a free-standing (101) film of 6 cation layers cut from tetragonal (P42/nmc) HfO2, indexed on a 3.6 × 3.6 × 5.2 Å cell, with 2 H2O taken up on each face, doped with 1 La for Hf and 1 interstitial H per 45 Å² cell, dopants in the second cation layer at the face with the lower vacuum level before doping by PBEsol on r²SCAN+rVV10 geometries (remark: not checked against measurements; the doped film is only metastable; sensitive to the arrangement of H) → change on doping in the vacuum-level step (face with the higher vacuum level before doping minus face with the lower vacuum level before doping) 0.80 eV
a free-standing (001) film of 6 cation layers cut from polar orthorhombic (Pca21) Hf0.5Zr0.5O2, polar axis c, Hf and Zr in alternate planes, 1×2 cell, with 2 × (OH⁻ added on the positive face and H⁺ added on the negative face), doped with 1 Ce for Hf per 53 Å² cell, dopants in the middle layers by r²SCAN+rVV10 (remark: not checked against measurements; sensitive to the arrangement of H; its sign can depend on which middle layer the dopants took) → change on doping in the vacuum-level step (polarization's positive face minus polarization's negative face) 0.14 eV
freestanding ZrO₂ membrane with (001) faces and 6 cation layers, derived from the polar oIII polymorph (Pca2_1), polar axis c, 1×2 cell, with 2 × (OH⁻ added on the positive face and H⁺ added on the negative face), doped with 2 Lu for Zr and 1 O vacancy per 53 Å² cell, dopants in the middle layers by r²SCAN+rVV10 (remark: not checked against measurements; the doped film is only metastable; includes a rearrangement of a face; sensitive to the arrangement of H; its sign can depend on which middle layer the dopants took) → change on doping in the vacuum-level step (polarization's positive face minus polarization's negative face) -1.37 eV